DFT results

At the SevenNet-l3i5+D3(BJ) (machine-learned potential) level, Os2P2NCl (Pc) shows a V/N of 14 Å³ per atom.

According to PBE, an Al3Ni2Co(10-10) slab (No. 164) (14.0 Å thick layer) has a DOS near E_F (about ±0.2 eV) of 0.613 states/eV per atom.

According to PET-OMat-S (machine-learned potential), an ordered Cd0.4Zn0.6S(11-20) slab (No. 160) (4.0 Å thick layer) has a specific surface energy of 0.3 J/m^2.

According to SevenNet-0 (machine-learned potential), NbTa2Si6 (No. 21) has a B_0 of 169 GPa.

At the MACE-MPA-0 (machine-learned potential) level, NiPdSi2 (No. 11) shows a Hill-averaged shear modulus G_H of 66.45 GPa and a Young's modulus E in the Hill approximation of 174.9 GPa.

According to LDA, a Br_S center (site 2 of 2) in Hg6S2Se3Te (No. 156) (site fraction 1/8) has an a of 4.306 Å, a c-axis lattice parameter of 20.93 Å, a mean dopant-site bond length (CN = 4) of 2.908 Å and a per-atom volume change ΔV/V_0 of 1.497 %.

According to PBEsol, Al4CuAu (No. 66) has an a of 5.034 Å, a cell parameter along the b axis of 8.746 Å and a c-axis lattice parameter of 8.628 Å.

At the AM05 level, a neutral Va_O center (next to 1 Ge, 1 Si and 1 Sn) in ordered Sn0.5Ge0.25Si0.25O2 (No. 65) (24-atom cell, chemical potentials of the pure elements) (remark: doubtful: it includes the strain energy of another functional's geometry) shows a defect formation enthalpy ΔH_f of 3.4 eV.

At the PBE level, a neutral Al interstitial in Ga2AlAs2Sb (P3m1) (24-atom cell) shows a max. displacement of host atoms of 2.514 Å.

At the vdW-DF2 level, CaCuP (P63/mmc) (remark: doubtful: the average over energy may be far from the value at the Fermi level itself, and can even change the other way) shows a DOS near E_F (about ±0.4 eV) of 0.176 states/eV per atom.

At the PBE+D3(BJ) level, ordered BiSbSe1.5S1.5 (No. 8) shows an average interlayer spacing of 9.259 Å.

At the PBEsol level, a ZrSiC2(10-10) slab (No. 186) (11.4 Å thick layer) shows an EA of 3.0 eV.

According to rev-vdW-DF2, a GaTiSb(100) slab (No. 43) (6.7 Å thick layer) has a calculated band gap of 0.0 eV.

According to SCAN, Pt3Pd5 (No. 139) has a DOS near E_F (about ±0.4 eV) of 1.470 states/eV per atom.

At the PBEsol level, a neutral Si_i center in diamond cubic Si (No. 227) (54-atom supercell) shows a max. displacement of host atoms of 0.111 Å.

According to revPBE, a L10 FeNi(101) slab (6.2 Å thick layer) has a magnetization M of 1.7 μB/atom.

At the PBE level, Ni3RuN (No. 12) shows a minimum nearest-neighbour distance of 1.857 Å.

According to SevenNet-l3i5 (machine-learned potential), ordered Cd0.2Mg0.1Zn0.7Te (No. 6) has a V/N of 31 Å³ per atom.

At the MACE-MPA-0 (machine-learned potential) level, VAg3 (Pm-3m) shows a v_L (polycrystal) of 3.416 km s⁻¹, a polycrystalline transverse sound velocity of 1.582 km s⁻¹ and a Debye temperature derived from elastic moduli of 203.7 K.

At the PBEsol level, a Co2Ru(001) slab (No. 12) (11.4 Å thick layer) shows a specific surface energy of 3.8 J/m^2.

At the rev-vdW-DF2 level, a PtRuNb2(110) slab (No. 123) (8.1 Å thick layer) shows a workfunction of 4.7 eV.

According to WC, a ZnSeO4(001) slab (No. 13) (4.8 Å thick layer) (remark: doubtful: it includes the strain energy of another functional's geometry) has a specific surface energy of 0.0 J/m^2.

At the PBE level, the (100) surface of Tl2FeGeTe4 (I-42m) (8.2 Å film) shows a magnetization M of 0.5 μB/atom.

At the PBE level, ordered ZnIn0.5Al1.5O4 (No. 8) shows a calculated band gap of 2.1 eV.

At the PBE level, a cubic PdSe2(010) slab (12.5 Å thick layer) shows a specific surface energy of 0.2 J/m^2.

At the SevenNet-l3i5+D3(BJ) (machine-learned potential) level, a nanosheet of SnSSe (No. 8) (1L) shows an energy of cleavage of 0.3 J/m^2.

At the LDA level, rock-salt InN (Fm-3m) (remark: doubtful) shows a DOS near E_F (about ±0.2 eV) of 0.018 states/eV per atom.

According to SevenNet-0 (machine-learned potential), a Sb_Si center in β-Si3N4 (site fraction 1/12) has an energy of substitution of 5.3 eV.

According to PBE, a Sb_Ge center (site 1 of 2) in ordered Sn0.5Ge0.5Te (No. 160) (site fraction 1/8) (remark: doubtful: it includes the strain energy of another functional's geometry) has an energy of substitution of 0.6 eV.

According to PW91, a TeSe(110) slab (No. 123) (17.2 Å thick layer) has a workfunction of 4.7 eV.

At the PBE level, ordered Ta0.25Nb0.75 (No. 225) shows a B_0 of 176 GPa.

At the PBEsol level, a nanosheet of SnPbSeS (remark: doubtful) shows a VBM depth below vacuum of 4.0 eV.